DFT results

CdCN2 in #166, Ru dopant on a Cd site, substitution level 1/8 by TPSSh → calculated largest energy gap near the Fermi level 1.969 eV, calculated electronic gap between occupied and empty levels 1.969 eV
CaCuO2 in #123 by PBEsol → atomic volume 11.5 Å³/atom
1T-VSe2 in P-3m1, Sn substituting for V, 1 in 9 by r2SCAN+D3(BJ) (remark: not the ground state; doubtful) → ΔE_sub 3.14 eV
WIrCo2(110) in #63, 9.1-Å-thick slab by HSE06 → magnetic moment per atom 0.82 μB/atom
AuAg2In(100) in #119, 4.2-Å-thick slab by r2SCAN → mean distance to the closest neighbouring atom 2.846 Å, extent of the slab's atomic coordinates along the surface normal 2.448 Å, shortest interatomic distance 2.816 Å
TaNb3O10 in P1, S substituting for O (site 2 of 10), 1 in 20 by r2SCAN → length of lattice vector a 3.827 Å, b-axis lattice constant 6.900 Å, unit-cell edge length c 7.927 Å, average distance from the dopant atom to the nearest neighboring atom 2.281 Å, change in cell volume per atom 0.251 %
ordered AuIn0.5Al1.5 in #115, neutral Au interstitial, relative to the pure elements, supercell of 24 atoms by HSE06 (remark: doubtful: it includes the strain energy of another functional's geometry) → formation energy 0.79 eV
HfNb2Mo in #216 by r2SCAN+SOC → DOS within ~0.4 eV of E_F 1.361 states/eV per atom
IrPt(100) in #129, 9.6-Å-thick slab by r2SCAN → DOS within ~0.2 eV of E_F 1.350 states/eV per atom
La5Sn2Ge in #55 by mBEEF → DOS within ~0.4 eV of E_F 0.927 states/eV per atom
HfRh6Sn in #123, Pb dopant on a Sn site, substitution level 1/4 by r2SCAN+SOC → DOS within ~0.4 eV of E_F 0.846 states/eV per atom
SrMg4Zn in #51, neutral Zn-on-Mg antisite (next to 2 Zn), 24-atom supercell by HSE06 → DOS within ~0.4 eV of E_F 0.431 states/eV per atom